Calculated properties

Task: estimate the r2SCAN result for tetragonal Ag3Zr4 [I4/mmm].
Answer: unscreened Drude plasma frequency ħω_p 3.51 eV, lowest unscreened intraband plasma energy over electric-field directions 2.78 eV, lowest plasmon frequency 12.31 eV, solar-weighted absorptance of an optically thick sample 41 %, light transmittance τv of a 10 nm layer 18 % and spectral width of the hyperbolic regime 0.00 eV

Task: estimate the r2SCAN+U result for tetragonal BiMnAs2O8 [I-4m2].
Answer: bismuth 6s density of states at the Fermi energy per eV per bismuth atom 0.61, bismuth 6p density of states at the Fermi energy per eV per bismuth atom 0.016, manganese 3d density of states at the Fermi energy per eV per manganese atom 0.67, arsenic 4s density of states at the Fermi energy per eV per arsenic atom 0.010, arsenic 4p density of states at the Fermi energy per eV per arsenic atom 0.019 and oxygen 2p density of states at the Fermi energy per eV per oxygen atom 0.29